Simulation summary

BaAg$_2$Bi$_2$ [P4/nmm, tetragonal] by r2SCAN+rVV10 => average net Bader charge per Ba atom 1.31 e, average net Bader charge per Ag atom -0.27 e, average net Bader charge per Bi atom -0.39 e